{"compound": "polar Pca2₁ HfO2 containing Ba on 3.12% of cation sites together with compensating O-site vacancies on 1.56% of O sites", "system": "on a (111) polar-phase template at -3% epitaxial strain, in its own energetically favored orientation, one Hf31BaO63 quasirandom configuration", "method": "HSE06 on r2SCAN+rVV10 geometries", "remark": "not checked against measurements", "E_HOMO − E_HOMO(polar Pca2_1 film), anion-aligned [eV]": 0.00, "CBO with respect to the polar Pca21 film, aligned at the anions [eV]": 0.00}
{"compound": "tetragonal (P42/nmc) Hf0.5Zr0.5O2:Sc with Sc at a cation-site fraction of 6.25% and compensating V_O at an O-site fraction of 1.56%", "system": "on a (001) polar-phase template at -3% epitaxial strain, in its own energetically favored orientation, one Hf15Zr15Sc2O63 quasirandom configuration", "method": "HSE06 on r2SCAN+rVV10 geometries", "remark": "not checked against measurements", "E_HOMO − E_HOMO(polar Pca2_1 film), anion-aligned [eV]": -0.08, "CBO with respect to the polar Pca21 film, aligned at the anions [eV]": 0.43}
{"compound": "Gd-doped m-ZrO2 (P21/c), 6.25 cat% Gd, with 1.56% compensating O vacancies", "system": "on a (001) polar-phase template at -1% epitaxial strain, in its own energetically favored orientation, one Zr30Gd2O63 quasirandom configuration", "method": "HSE06 on r2SCAN+rVV10 geometries", "remark": "not checked against measurements; 4f levels left out", "E_HOMO − E_HOMO(polar Pca2_1 film), anion-aligned [eV]": -0.11, "CBO with respect to the polar Pca21 film, aligned at the anions [eV]": 0.05}
{"compound": "Sr-substituted Pbca HfO2 (antipolar orthorhombic), Sr/(all cations) = 3.12%, compensating O vacancy site fraction = 1.56%", "system": "on a (111) polar-phase template at -1% epitaxial strain, in its own energetically favored orientation, one Hf31SrO63 quasirandom configuration", "method": "HSE06 on r2SCAN+rVV10 geometries", "remark": "not checked against measurements", "E_HOMO − E_HOMO(polar Pca2_1 film), anion-aligned [eV]": -0.09, "CBO with respect to the polar Pca21 film, aligned at the anions [eV]": 0.39}
{"compound": "Hf0.5Zr0.5O2 (monoclinic, P21/c)", "system": "on a (001) polar-phase template at +2% epitaxial strain, in its own energetically favored orientation, one Hf16Zr16O64 quasirandom configuration", "method": "HSE06 on r2SCAN+rVV10 geometries", "remark": "not checked against measurements", "E_HOMO − E_HOMO(polar Pca2_1 film), anion-aligned [eV]": 0.07, "CBO with respect to the polar Pca21 film, aligned at the anions [eV]": -0.23}
{"compound": "tetragonal P42/nmc ZrO2", "system": "epitaxially strained to the (001) plane of the polar phase at +1% biaxial strain, in its own lowest-energy orientation", "method": "HSE06 on r2SCAN+rVV10 geometries", "remark": "not checked against measurements", "E_HOMO − E_HOMO(polar Pca2_1 film), anion-aligned [eV]": -0.17, "CBO with respect to the polar Pca21 film, aligned at the anions [eV]": 0.05}
{"compound": "polar orthorhombic (Pca21) ZrO2 with Sr on 3.12% of the cation sites and compensating vacancies on 1.56% of the O sites", "system": "clamped to the polar phase's (111) plane at +1% biaxial strain, in its own lowest orientation, one quasi-random Zr31SrO63 cell", "method": "HSE06 on r2SCAN+rVV10 geometries", "remark": "not checked against measurements", "E_HOMO − E_HOMO(polar Pca2_1 film), anion-aligned [eV]": 0.00, "CBO with respect to the polar Pca21 film, aligned at the anions [eV]": 0.00}
{"compound": "Si-doped polar orthorhombic Hf0.5Zr0.5O2 (Pca2₁) with Si on 6.25% of cation sites", "system": "on a (111) polar-phase template at -1% epitaxial strain, in its own energetically favored orientation, one Hf15Zr15Si2O64 quasirandom configuration", "method": "HSE06 on r2SCAN+rVV10 geometries", "remark": "not checked against measurements", "E_HOMO − E_HOMO(polar Pca2_1 film), anion-aligned [eV]": 0.00, "CBO with respect to the polar Pca21 film, aligned at the anions [eV]": 0.00}
{"compound": "Hf0.5Zr0.5O2 with the monoclinic P21/c structure and 6.25% cationic substitution by Ce", "system": "on a (111) polar-phase template at -1% epitaxial strain, in its own energetically favored orientation, one Hf15Zr15Ce2O64 quasirandom configuration", "method": "HSE06 on r2SCAN+rVV10 geometries", "remark": "not checked against measurements; the monoclinic phase is strongly distorted", "E_HOMO − E_HOMO(polar Pca2_1 film), anion-aligned [eV]": -0.16, "CBO with respect to the polar Pca21 film, aligned at the anions [eV]": -0.05}
{"compound": "Ce-doped polar orthorhombic ZrO2 (Pca2₁) with Ce on 6.25% of cation sites", "system": "on a (111) polar-phase template at 0% epitaxial strain, in its own energetically favored orientation, one Zr30Ce2O64 quasirandom configuration", "method": "HSE06 on r2SCAN+rVV10 geometries", "remark": "not checked against measurements", "E_HOMO − E_HOMO(polar Pca2_1 film), anion-aligned [eV]": 0.00, "CBO with respect to the polar Pca21 film, aligned at the anions [eV]": 0.00}
{"compound": "polar Pca2₁ HfO2 containing Ca on 3.12% of cation sites together with compensating O-site vacancies on 1.56% of O sites", "system": "on a (111) polar-phase template at -3% epitaxial strain, in its own energetically favored orientation, one Hf31CaO63 quasirandom configuration", "method": "HSE06 on r2SCAN+rVV10 geometries", "remark": "not checked against measurements", "E_HOMO − E_HOMO(polar Pca2_1 film), anion-aligned [eV]": 0.00, "CBO with respect to the polar Pca21 film, aligned at the anions [eV]": -0.02}
{"compound": "antipolar orthorhombic (Pbca) ZrO2 with Sc on 6.25% of the cation sites and compensating vacancies on 1.56% of the O sites", "system": "clamped to the polar phase's (111) plane at +1% biaxial strain, in its own lowest orientation, one quasi-random Zr30Sc2O63 cell", "method": "HSE06 on r2SCAN+rVV10 geometries", "remark": "not checked against measurements", "E_HOMO − E_HOMO(polar Pca2_1 film), anion-aligned [eV]": -0.10, "CBO with respect to the polar Pca21 film, aligned at the anions [eV]": -0.01}
{"compound": "Y-doped m-ZrO2 (P21/c), 6.25 cat% Y, with 1.56% compensating O vacancies", "system": "on a (001) polar-phase template at -2% epitaxial strain, in its own energetically favored orientation, one Zr30Y2O63 quasirandom configuration", "method": "HSE06 on r2SCAN+rVV10 geometries", "remark": "not checked against measurements", "E_HOMO − E_HOMO(polar Pca2_1 film), anion-aligned [eV]": -0.14, "CBO with respect to the polar Pca21 film, aligned at the anions [eV]": 0.19}
{"compound": "Ca-substituted Pbca ZrO2 (antipolar orthorhombic), Ca/(all cations) = 3.12%, compensating O vacancy site fraction = 1.56%", "system": "on a (111) polar-phase template at 0% epitaxial strain, in its own energetically favored orientation, one Zr31CaO63 quasirandom configuration", "method": "HSE06 on r2SCAN+rVV10 geometries", "remark": "not checked against measurements", "E_HOMO − E_HOMO(polar Pca2_1 film), anion-aligned [eV]": -0.10, "CBO with respect to the polar Pca21 film, aligned at the anions [eV]": 0.07}
{"compound": "Y-substituted Pbca Hf0.5Zr0.5O2 (antipolar orthorhombic), Y/(all cations) = 6.25%, compensating O vacancy site fraction = 1.56%", "system": "on a (001) polar-phase template at -2% epitaxial strain, in its own energetically favored orientation, one Hf15Zr15Y2O63 quasirandom configuration", "method": "HSE06 on r2SCAN+rVV10 geometries", "remark": "not checked against measurements", "E_HOMO − E_HOMO(polar Pca2_1 film), anion-aligned [eV]": -0.15, "CBO with respect to the polar Pca21 film, aligned at the anions [eV]": 0.01}
{"compound": "Al-substituted Pbca HfO2 (antipolar orthorhombic), Al/(all cations) = 6.25%, compensating O vacancy site fraction = 1.56%", "system": "on a (001) polar-phase template at -1% epitaxial strain, in its own energetically favored orientation, one Hf30Al2O63 quasirandom configuration", "method": "HSE06 on r2SCAN+rVV10 geometries", "remark": "not checked against measurements", "E_HOMO − E_HOMO(polar Pca2_1 film), anion-aligned [eV]": 0.05, "CBO with respect to the polar Pca21 film, aligned at the anions [eV]": -0.04}
{"compound": "polar Pca2₁ Hf0.5Zr0.5O2 containing Gd on 6.25% of cation sites together with compensating O-site vacancies on 1.56% of O sites", "system": "on a (001) polar-phase template at 0% epitaxial strain, in its own energetically favored orientation, one Hf15Zr15Gd2O63 quasirandom configuration", "method": "HSE06 on r2SCAN+rVV10 geometries", "remark": "not checked against measurements; 4f levels left out", "E_HOMO − E_HOMO(polar Pca2_1 film), anion-aligned [eV]": 0.00, "CBO with respect to the polar Pca21 film, aligned at the anions [eV]": 0.00}
{"compound": "Mg-substituted Pbca ZrO2 (antipolar orthorhombic), Mg/(all cations) = 3.12%, compensating O vacancy site fraction = 1.56%", "system": "on a (001) polar-phase template at -1% epitaxial strain, in its own energetically favored orientation, one Zr31MgO63 quasirandom configuration", "method": "HSE06 on r2SCAN+rVV10 geometries", "remark": "not checked against measurements", "E_HOMO − E_HOMO(polar Pca2_1 film), anion-aligned [eV]": -0.10, "CBO with respect to the polar Pca21 film, aligned at the anions [eV]": -0.05}
{"compound": "antipolar o-HfO2 (Pbca) with Si substituted at 6.25% of the cation sites", "system": "on a (111) polar-phase template at +1% epitaxial strain, in its own energetically favored orientation, one Hf30Si2O64 quasirandom configuration", "method": "HSE06 on r2SCAN+rVV10 geometries", "remark": "not checked against measurements", "E_HOMO − E_HOMO(polar Pca2_1 film), anion-aligned [eV]": 0.15, "CBO with respect to the polar Pca21 film, aligned at the anions [eV]": -0.38}
{"compound": "tetragonal (P42/nmc) ZrO2 with Y on 6.25% of the cation sites and Nb on 6.25% of the cation sites", "system": "clamped to the polar phase's (001) plane at -2% biaxial strain, in its own lowest orientation, one quasi-random Zr28Y2Nb2O64 cell", "method": "HSE06 on r2SCAN+rVV10 geometries", "remark": "not checked against measurements", "E_HOMO − E_HOMO(polar Pca2_1 film), anion-aligned [eV]": -0.09, "CBO with respect to the polar Pca21 film, aligned at the anions [eV]": 0.02}
{"compound": "polar orthorhombic (Pca21) Hf0.5Zr0.5O2 with Mg on 3.12% of the cation sites and compensating vacancies on 1.56% of the O sites", "system": "clamped to the polar phase's (111) plane at +2% biaxial strain, in its own lowest orientation, one quasi-random Zr16Hf15MgO63 cell", "method": "HSE06 on r2SCAN+rVV10 geometries", "remark": "not checked against measurements", "E_HOMO − E_HOMO(polar Pca2_1 film), anion-aligned [eV]": 0.00, "CBO with respect to the polar Pca21 film, aligned at the anions [eV]": 0.00}
{"compound": "antipolar o-HfO2 (Pbca) with Ti substituted at 6.25% of the cation sites", "system": "on a (001) polar-phase template at -3% epitaxial strain, in its own energetically favored orientation, one Hf30Ti2O64 quasirandom configuration", "method": "HSE06 on r2SCAN+rVV10 geometries", "remark": "not checked against measurements", "E_HOMO − E_HOMO(polar Pca2_1 film), anion-aligned [eV]": -0.24, "CBO with respect to the polar Pca21 film, aligned at the anions [eV]": -0.20}
{"compound": "Mg-doped m-HfO2 (P21/c), 3.12 cat% Mg, with 1.56% compensating O vacancies", "system": "on a (001) polar-phase template at -2% epitaxial strain, in its own energetically favored orientation, one Hf31MgO63 quasirandom configuration", "method": "HSE06 on r2SCAN+rVV10 geometries", "remark": "not checked against measurements", "E_HOMO − E_HOMO(polar Pca2_1 film), anion-aligned [eV]": -0.07, "CBO with respect to the polar Pca21 film, aligned at the anions [eV]": 0.16}
{"compound": "antipolar o-ZrO2 (Pbca) with Si substituted at 6.25% of the cation sites", "system": "on a (111) polar-phase template at +1% epitaxial strain, in its own energetically favored orientation, one Zr30Si2O64 quasirandom configuration", "method": "HSE06 on r2SCAN+rVV10 geometries", "remark": "not checked against measurements; the polar phase is strongly distorted", "E_HOMO − E_HOMO(polar Pca2_1 film), anion-aligned [eV]": 0.06, "CBO with respect to the polar Pca21 film, aligned at the anions [eV]": -0.29}